Computed values

* hexagonal GdNi₂Be₃ (space group P6/mmm): DFT-r2SCAN B0 125 GPa
* HfZrZn2 (space group Fm-3m): DFT-r2SCAN B0 120 GPa
* tetragonal Re₂O₅F (space group P4/mmm): DFT-PBE B0 208 GPa
* CsNO2 (space group P21): r²SCAN+rVV10 B0 20 GPa